Calculated properties

We ran DFT (PBEsol) on titanium substituted for aluminum at the coincidence interface of RhAl(110) and oxygen-terminated alpha-quartz SiO₂(0001) (one solute atom per 1.25 nm², matched at 10:6 surface cells, rotated by 0°, SiO2 strained by 0.9% and -1.1%) (remark: not checked against measurements; an idealized interface, with no sites tried inside the SiO2; the partner has distorted) and found that its min E_seg vs. substitutional solute in bulk RhAl (E_seg < 0: segregation favored) is -0.79 eV.